Task: estimate the r2SCAN+D3(BJ) result for HfPtSe<sub>6</sub>Sn in R3, No. 146 (+2.4% biaxial strain parallel to (0001), zero out-of-plane strain).
Answer: minimum optical phonon frequency ω<sub>min</sub> at the Γ point (imaginary modes negative) 38.09 1/cm

Task: estimate the r2SCAN+rVV10 result for galena (lead sulfide) in Fm-3m, No. 225 (+1.5% [110] uniaxial strain).
Answer: minimum optical phonon frequency ω<sub>min</sub> at the Γ point (imaginary modes negative) 42.18 1/cm

Task: estimate the MACE-MPA-0 (machine-learned potential) result for Pd<sub>7</sub>Sn in Fm-3m, No. 225.
Answer: minimum optical phonon frequency ω<sub>min</sub> at the Γ point (imaginary modes negative) 65.58 1/cm

Q: What does PET-MAD-S 1.6 (machine-learned potential) give for F<sub>6</sub>MgRb<sub>2</sub>Zn in Fm-3m, No. 225?
A: The minimum optical phonon frequency ω<sub>min</sub> at the Γ point (imaginary modes negative) is 115.9 1/cm, the κ<sub>l</sub>,avg (300 K) is 3.847 W m-1 K-1 and the average lattice thermal conductivity of the isotopically pure crystal at 300 K is 3.874 W m-1 K-1.